When NaSr2Ca2B3N6 (space group Fmmm) is calculated with HSE06 hybrid DFT, the formation energy from the elements is -1.1 eV atom⁻¹.
We ran r2SCAN meta-GGA on the aluminum gallium nitride AlGaN2 (space group P-3m1) and found that its Hill-averaged shear modulus GH is 194.2 GPa, its E_Hill is 466.6 GPa, its C11 is 572.2 GPa, its C12 is 129.6 GPa and its C13 is 75.66 GPa.
When intermetallic LaCdIn2Al4 (space group P4/mmm) (ε_[110] = +3%, uniaxial) is calculated with SevenNet-0 (machine-learned potential), the ΔE vs. the undeformed cell is -1.409 meV/atom and the σ_uniaxial (tensile > 0) is -0.516 GPa.
We ran HSE06 hybrid DFT on Ba2CuInO3S (space group P4/nmm) and found that its photon energy at which the absorption coefficient reaches 10 μm⁻¹ is 3.645 eV, its reflectance R at λ = 589 nm is 16.47 %, its refractive index at 589 nm is 2.361, its extinction coefficient k at 589 nm is 0.099, its refractive index at 193 nm is 2.471 and its extinction coefficient k at 193 nm is 0.782.